Computed values

At the HSE06 level, POIBr2 (space group P-1) shows a computed VBM–CBM gap of 3.57 eV.

At the r2SCAN level, Ag$_6$Al$_2$Si$_2$O$_9$ (space group P1, no. 1) shows a magnetic moment per atom of 0.00 μ_B/atom.

At the r2SCAN level, LiSr2AlGe2 (space group Imm2) shows a crystal density of 3.82 g/cm^3, a cohesive energy (E$_{coh}$) of 3.32 eV/atom and a DOS at the Fermi level of 0.36 per eV per atom.

According to r2SCAN, HfTa$_2$N$_2$ (space group R$\bar{3}$m, no. 166) has a magnetic moment per atom of 0.00 μ_B/atom.

According to r2SCAN+U, NaFe4VO8 (space group C2/m) has a computed direct band gap of 1.23 eV.

According to r2SCAN+rVV10, La2O(CN2)2 (space group C2/c) has an enthalpy of formation of -1.47 eV/atom.

At the r2SCAN level, MnCo$_3$ (space group Pmmn, no. 59) shows an enthalpy of formation of 0.07 eV/atom.

At the r2SCAN level, ZrSeS$_2$ (space group Pnma, no. 62) shows a magnetic moment per atom of 0.00 μ_B/atom.

At the r2SCAN+U level, HeCoF$_3$ (space group P4/mbm, no. 127) shows a largest site-resolved magnetic moment of 3.09 μ_B, a μ_0M_s of 0.00 T and a min(E$_{non}$-FM) − E$_{FM}$ of -214.6 meV per magnetic atom.

According to r2SCAN, HoPaO$_4$ (space group P4/mmm, no. 123) (remark: 4f moments left out) has a magnetic moment per atom of 0.00 μ_B/atom.

According to r2SCAN, BaMgMnBi$_2$ (space group P4/nmm, no. 129) has an atomic volume of 31.3 A^3/atom.

At the r2SCAN level, LaRuPH (space group P4/nmm, no. 129) shows a crystal density of 6.87 g/cm^3, a cohesive energy (E$_{coh}$) of 5.08 eV/atom and a DOS at the Fermi level of 0.44 per eV per atom.